Formula, Symmetry, Case, Method, Nearest-neighbor distance averaged over all atoms [angstrom], Mean bond length between the Br site and its 6 nearest neighbours [angstrom]
SrCaNBr, P-3m1, at the lattice parameters of SrCaNI, r²SCAN, 2.771, 3.334